Calculated properties

| Compound | Functional | Nearest-neighbor Mo distance at the saddle point of the minimum-barrier hop [Å] | Δz from the clean surface's topmost atom, at the saddle point of the hop with the lowest activation energy [Å] | Bader charge at the saddle point for the most favorable hop [e] | abs(μ_spin) on the adatom (Hirshfeld, easiest-hop saddle) [Bohr magnetons] |
|---|---|---|---|---|---|
| isolated Cu adatom on strained Mo(110) (in-plane εxx = εyy = −1.5%) | r²SCAN+rVV10 | 2.48 | 2.04 | -0.21 | 0.00 |